Computed values

[DFT-r2SCAN] orthorhombic Pt2Cu2Zn7 (space group No. 44): 5d orbital population per Pt atom (occupied states) = 9.4, normalized first moment of the occupied Pt 5d projected density of states about EF = -3.59 eV, 3d orbital population per Cu atom (occupied states) = 9.8, normalized first moment of the occupied Cu 3d projected density of states about EF = -3.19 eV, 3d orbital population per Zn atom (occupied states) = 10, normalized first moment of the occupied Zn 3d projected density of states about EF = -7.57 eV
[DFT-r2SCAN] orthorhombic La2HfVN5 (space group No. 36): 5d orbital population per La atom (occupied states) = 1.4, occupied La 5d band center relative to the valence band maximum = -2.26 eV, 4f orbital population per La atom (occupied states) = 0.2, occupied La 4f band center relative to the valence band maximum = -1.38 eV, 5d orbital population per Hf atom (occupied states) = 2.1, occupied Hf 5d band center relative to the valence band maximum = -2.45 eV